## molybdenum gallium carbide (Mo₂Ga₂C) (space group P6₃/mmc), point defect Si_Mo, 1 of 16 replaced
HSE results
remark: doubtful
substitution energy: 2.96 eV

## Ti₂Sn intermetallic (space group P6₃/mmc), point defect Co_Sn, 1 of 12 replaced
MACE-MPA-0 (machine-learned potential) results
substitution energy: 0.35 eV

## yttrium indium aluminum nitride (Y₂InAlN₄) (space group Pm), point defect Pb_Al, 1 of 4 replaced
HSE results
remark: doubtful: it includes the strain energy of another functional's geometry
substitution energy: 3.70 eV

## zirconium disulfide (space group P6₃mc), point defect As_S (site 1 of 2), 1 of 16 replaced
PET-OMat-S+D3(BJ) (machine-learned potential) results
substitution energy: 2.78 eV